DFT results

compound, case, theory, remark, result
"an As dangling bond (backed by one Al, one Ga and one In) with added S near the interface of Al2O3 on As-terminated In0.5Ga0.5As(001)", "0.8 Å into the In0.5Ga0.5As from interface 2, the lower As-terminated (001) face of In0.5Ga0.5As against Al2O3", r2SCAN meta-GGA, "one site in one model; the defect moves or rebonds away from this site; the site was built around H, so may be tight; a lower structure may be missing; the passivant also bonds to other atoms; a nearby site is lower; a lower state of another sort isn't counted; not checked against measurements", "passivation reaction energy (negative if exothermic) exchanging atoms with orthorhombic S8 (Fermi level at mid-gap of In0.5Ga0.5As) -0.61 eV; passivation reaction energy (negative if exothermic) from H2S, releasing H2 (Fermi level at mid-gap of In0.5Ga0.5As) -0.33 eV"
near-interface V_O–S defect in the m-HfO2(001)/a-SiO2 stack, "z = 0.2 Å into m-HfO2, with z = 0 at interface 1", HISS, one site in one model; the defect moves or rebonds away from this site; not checked against measurements, "passivation reaction energy (negative if exothermic) exchanging atoms with orthorhombic S8 (Fermi level at mid-gap of monoclinic HfO2) 1.49 eV; passivation reaction energy (negative if exothermic) from H2S, releasing H2 (Fermi level at mid-gap of monoclinic HfO2) 1.99 eV"